Simulation summary

Within DFT (r2SCAN), a nearest-neighbor V_P–Be_In pair in indium monophosphide (InP) (defect charge of +2) (remark: such values missed their lab check, which had only other elements; one k-point can split like atoms by about 0.3 eV) is found to have a mean initial-state P 2p binding energy shift of 3 atoms at 5.6 Å from the defect centre, relative to the pristine crystal of 0.64 eV.